Simulation summary

With transition-state theory on rev-vdW-DF2//r2SCAN+rVV10, we obtain for the reaction NH2* + H* → NH3(g) (recombinative desorption) at two neighbouring top atoms (Al-NH2 and Ga-H) on (0001) surface of GaN, hydrogen-terminated away from the reaction site (H coverage of 3/4 monolayer, surface supercell of 1.05 nm²) (remark: r2SCAN+rVV10 missed its lab check on barriers; the products lie above the transition state) a log10(k/s⁻¹) at 700 °C of 6.5, a log10(k/s⁻¹) at 900 °C of 7.6 and a log10(k/s⁻¹) at 1100 °C of 8.3. With transition-state theory on HSE06-D3(BJ)//r2SCAN+rVV10, we obtain for the reaction Al(CH3)3(g) → Al(CH3)2* + CH3* (dissociative adsorption) at two neighbouring atoms of a step's edge (bare C and bare C) on otherwise H-passivated 4H-SiC(0001) surface with bilayer-high steps (2.62 nm² slab cell) (remark: r2SCAN+rVV10 missed its lab check on barriers; a barrierless path may exist; a lower path may exist; a spin crossing wasn't calculated; its electronic state is in doubt) a log10(k/s⁻¹) from the adsorbed state at 1100 °C of 7.9, a log10(k/s⁻¹) from the adsorbed state at 1350 °C of 8.6 and a log10(k/s⁻¹) from the adsorbed state at 1600 °C of 9.1. With transition-state theory on rev-vdW-DF2//r2SCAN+rVV10, we obtain for the reaction GeH2(g) + Cl* → GeH2Cl* (insertion in a surface bond) at a surface Si atom on Cl-covered Si(001)-2×1 (2.36 nm² cell) (remark: not checked against measurements) a log10(k/s⁻¹) from the adsorbed state at 800 °C of 12.0. Calculations on the reaction CH3* + H* → CH4(g) (recombinative desorption) at two neighbouring top atoms (Ge-CH3 and Ge-H) on otherwise H-terminated Si(111) (1.15 nm² slab cell) with transition-state theory on HSE06-D3(BJ)//r2SCAN+rVV10 (remark: r2SCAN+rVV10 missed its lab check on barriers; a state with two lone dangling bonds may have a lower, spin-polarized form) yield a log10(k/s⁻¹) at 400 °C of -6.2, a log10(k/s⁻¹) at 600 °C of -1.7, a log10(k/s⁻¹) at 800 °C of 1.1 and a log10(k/s⁻¹) at 1000 °C of 3.0. Calculations on the reaction O-SiMe2(NMe2)* + N2O → O-SiMe(NMe2)(OMe)* + N2 (oxidant's insertion; following O-H* + SiMe2(NMe2)2 → O-SiMe2(NMe2)* + HNMe2; the grafted Si is bonded to one O of the surface) on SiO<sub>2</sub>(101) surface (α-cristobalite) bearing 4.9 OH/nm² as single silanols (1.63 nm² slab cell) with transition-state theory on ωB97M-V//r2SCAN+rVV10 (remark: not checked against measurements) yield a log10(k/s⁻¹) from the adsorbed state at 300 °C of -11.7 and a log10(k/s⁻¹) from the adsorbed state at 400 °C of -8.2. With transition-state theory on ωB97M-V//r2SCAN+rVV10, we obtain for the reaction O-H* + HfCl4 → O-HfCl3* + HCl (first ligand exchange) on hydroxylated (010) surface of β-Ga<sub>2</sub>O<sub>3</sub> with terminal and bridging OH densities of 5.8 and 5.8 nm⁻², respectively (1.37 nm² slab cell) (remark: r2SCAN+rVV10 missed its lab check on barriers; a higher saddle may lie on the way; the products lie above the transition state) a log10(k/s⁻¹) from the adsorbed state at 100 °C of -7.5, a log10(k/s⁻¹) from the adsorbed state at 200 °C of -3.1, a log10(k/s⁻¹) from the adsorbed state at 300 °C of -0.2 and a log10(k/s⁻¹) from the adsorbed state at 400 °C of 1.8. Calculations on the etch step *RuO3 + *Cl → RuO3Cl(g) (the Ru is an adatom, and takes Cl from the terrace) on Ru(0001) with 6.0×10¹⁴ Cl/cm² on its terrace (lateral cell area of 1.01 nm²) with transition-state theory on RPBE//r2SCAN+rVV10 (remark: not checked against measurements; a higher saddle may lie on the way; the products lie above the transition state; the saddle may be that of another motion) yield a log10(k/s⁻¹) for barrier crossing at 25 °C of 1.6, a log10(k/s⁻¹) for barrier crossing at 250 °C of 6.5 and a log10(k/s⁻¹) for barrier crossing at 600 °C of 9.1. Calculations on the reaction PH3(g) → PH2* + H* (dissociative adsorption) at the two atoms of one dimer (bare Si and bare Si) on clean Si(001)-2×1, with one Ga atom in the nearest like top site that isn't bonded to the site (2.36 nm² cell) with transition-state theory on r2SCAN+rVV10 (remark: this method missed its lab check on barriers; the adsorbed state is at another site) yield a log10(k/s⁻¹) from the adsorbed state at 400 °C of 7.0, a log10(k/s⁻¹) from the adsorbed state at 600 °C of 8.2, a log10(k/s⁻¹) from the adsorbed state at 800 °C of 9.0 and a log10(k/s⁻¹) from the adsorbed state at 1000 °C of 9.6. Calculations on the reaction O-H* + Hf(NEtMe)4 → O-Hf(NEtMe)3* + HNEtMe (first ligand exchange) on hydroxylated monoclinic HfO2(-111), with 2.3 terminal OH and 2.3 bridging OH per nm² (1.31 nm² cell) with transition-state theory on r2SCAN+rVV10 (remark: this method missed its lab check on barriers; a lower path may exist) yield a log10(k/s⁻¹) from the adsorbed state at 100 °C of 11.4, a log10(k/s⁻¹) from the adsorbed state at 200 °C of 11.7, a log10(k/s⁻¹) from the adsorbed state at 300 °C of 11.8 and a log10(k/s⁻¹) from the adsorbed state at 400 °C of 12.0. With transition-state theory on rev-vdW-DF2//r2SCAN+rVV10, we obtain for the etch step *MoOCl + *Cl → MoOCl2(g) (the Mo is an adatom, and takes Cl from the terrace) on Mo(110) with 5.4×10¹⁴ Cl/cm² on its terrace (lateral cell area of 1.12 nm²) (remark: not checked against measurements; the products lie above the transition state) a log10(k/s⁻¹) for barrier crossing at 25 °C of 8.8, a log10(k/s⁻¹) for barrier crossing at 250 °C of 10.6 and a log10(k/s⁻¹) for barrier crossing at 600 °C of 11.6. Calculations on the etch step (*N)2(*NH)SnF + HF(g) + H2O(g) → (*N)2SnF2···*NH2 + H2O(g) (HF adding across the Sn-N back bond (to *NH), with H2O as the proton's relay; Sn in place of the reacting Si atom) on β-Si3N4(0001) with 6.0 NH2 and 6.0 NH per nm² (1.50 nm² cell) with transition-state theory on HSE06-D3(BJ)//r2SCAN+rVV10 with a CCSD(T) cluster correction (remark: r2SCAN+rVV10 missed its lab check on barriers; a lower path may exist) yield a log10(k/s⁻¹) for barrier crossing from the adsorbed state at 25 °C of -7.7, a log10(k/s⁻¹) for barrier crossing from the adsorbed state at 250 °C of 0.6 and a log10(k/s⁻¹) for barrier crossing from the adsorbed state at 600 °C of 5.0. Calculations on the reaction PH2* → PH* + H* (decomposition of an adsorbed fragment; the group's H moves to a surface As atom that is three or more bonds from its site, and its P atom bonds to a surface Ga atom that is two bonds from its site) at a threefold atom at the trench's edge and the dimer atom that it bears (Ga-PH2 and As-H) on β2(2×4) GaAs (001) slab with an otherwise bare surface (2.55 nm² slab cell) with transition-state theory on r2SCAN+rVV10 (remark: this method missed its lab check on barriers) yield a log10(k/s⁻¹) at 400 °C of 4.7, a log10(k/s⁻¹) at 550 °C of 6.0 and a log10(k/s⁻¹) at 700 °C of 6.9. With transition-state theory on rev-vdW-DF2//r2SCAN+rVV10, we obtain for the reaction As (second layer) + Si (top layer) → As (top layer) + Si (second layer) (direct exchange between the top two layers; the two bonded atoms swap places directly, with no adatom or vacancy to help) on bare Si(001)-(2×1) surface, biaxial strain +3.0% (2.51 nm² slab cell) (remark: not checked against measurements; a bare dimer is flat rather than buckled in some state; a higher saddle may lie on the way; a structure isn't fully relaxed; its electronic state is in doubt; on this stretched face a flat dimer may be lower) a log10(k/s⁻¹) at 400 °C of 4.5, a log10(k/s⁻¹) at 600 °C of 6.5, a log10(k/s⁻¹) at 800 °C of 7.7 and a log10(k/s⁻¹) at 1000 °C of 8.6. Calculations on the reaction Si2H6(g) → Si2H5* + H* (dissociative adsorption) at the two atoms of one dimer (bare Si and bare Si) on clean Si(001)-(2×1) with a single subsurface P dopant atom just under the site (2.36 nm² slab cell) with transition-state theory on r2SCAN+rVV10 (remark: this method missed its lab check on barriers) yield a log10(k/s⁻¹) from the adsorbed state at 800 °C of 10.9 and a log10(k/s⁻¹) from the adsorbed state at 1000 °C of 11.2. Calculations on the reaction BH2* → BH* + H* (decomposition of an adsorbed fragment; the group's H moves to a surface Ge atom that is three or more bonds from its site, and its B atom bonds to a surface Ge atom that is two bonds from its site) at the two atoms of one dimer (Ge-BH2 and Ge-H) on otherwise clean germanium(001)-2×1, strained by −1.5% in-plane (2.48 nm² slab cell) with transition-state theory on HSE06-D3(BJ)//r2SCAN+rVV10 (remark: r2SCAN+rVV10 missed its lab check on barriers; a state with two lone dangling bonds may have a lower, spin-polarized form; the surface rearranged as it relaxed) yield a log10(k/s⁻¹) at 300 °C of -4.2, a log10(k/s⁻¹) at 400 °C of -1.6 and a log10(k/s⁻¹) at 500 °C of 0.4. Calculations on the reaction O-TaCl4* + H2O → O-TaCl3(OH)* + HCl (co-reactant's ligand exchange; following O-H* + TaCl5 → O-TaCl4* + HCl; the grafted Ta is bonded to one O and one OH of the surface) on amorphous InGaZnO<sub>4</sub> surface bearing 6.9 OH groups per nm² (1.16 nm² slab cell) with transition-state theory on ωB97M-V//r2SCAN+rVV10 (remark: r2SCAN+rVV10 missed its lab check on barriers; a higher saddle may lie on the way; one patch of a glass that a learned potential made; other bonds change too) yield a log10(k/s⁻¹) from the adsorbed state at 100 °C of -2.6, a log10(k/s⁻¹) from the adsorbed state at 200 °C of 1.0, a log10(k/s⁻¹) from the adsorbed state at 300 °C of 3.3 and a log10(k/s⁻¹) from the adsorbed state at 400 °C of 5.0. Calculations on the ligand transfer F* + Si(CH3)4 → CH3* + SiF(CH3)3, which hands CH3 to a top Ca atom (originally bonded to 7 F) on CaF<sub>2</sub> (111) (lateral cell area of 1.52 nm²) with transition-state theory on r2SCAN+rVV10 (remark: this method missed its lab check on barriers; a lower path may exist) yield a log10(k/s⁻¹) from the adsorbed state at 150 °C of -16.7, a log10(k/s⁻¹) from the adsorbed state at 250 °C of -11.0 and a log10(k/s⁻¹) from the adsorbed state at 350 °C of -7.2. With transition-state theory on HSE06-D3(BJ)//r2SCAN+rVV10, we obtain for the reaction Mg(C5H5)2(g) + NH2* → NH(MgC5H5)* + C5H6(g) (exchange with a surface group; the two bonds swap partners) at a surface Ga atom on otherwise unpassivated Al<sub>0.25</sub>Ga<sub>0.75</sub>N(10-10) surface (H on an adjacent N, 1.29 nm² surface cell) (remark: not checked against measurements; a higher saddle may lie on the way; crowded by its periodic images; one random arrangement of the alloy; the saddle covers only a later part of the step) a log10 of the rate coefficient in s⁻¹ for crossing the barrier from the path's starting point at 700 °C of 4.7, a log10 of the rate coefficient in s⁻¹ for crossing the barrier from the path's starting point at 900 °C of 6.2 and a log10 of the rate coefficient in s⁻¹ for crossing the barrier from the path's starting point at 1100 °C of 7.2. With transition-state theory on rev-vdW-DF2//r2SCAN+rVV10, we obtain for the reaction OMe* → O* + CH3* (ligand's decomposition on a metal; following MeOH → OMe* + H) on clean Rh(111) (0.99 nm² slab cell) (remark: its electronic state is in doubt; r2SCAN+rVV10's magnetism here may be an artefact) a log10(k/s⁻¹) at 100 °C of -4.6, a log10(k/s⁻¹) at 200 °C of -0.9, a log10(k/s⁻¹) at 300 °C of 1.6 and a log10(k/s⁻¹) at 400 °C of 3.3.